First-principles data

crystal; method; remark; intrinsic activation energy of the surface step, from the adsorbed reactant [eV]
bond scission of adsorbed CH3CH2CH2 that gives CH3CHCH2* and H* on rhodium (100); rev-vdW-DF2; this method missed its lab check; 0.27